Simulation summary

Within RPBE, P on Si's site near Si on Ni's site in Ni2Si in Pnma (replacing one 4c Ni atom whose nearest neighbor is Si at 2.29 Å) (remark: not checked against measurements) is found to have a formation energy relative to the P_Ni substitution, at the 4c Ni site with nearest neighbour Si at 2.29 Å of -0.26 eV.